[DFT-HSE06] YLuNb2O8 in C2: average distance from Y to its 8 nearest neighbors = 2.351 Å, average distance from Lu to its 8 nearest neighbors = 2.332 Å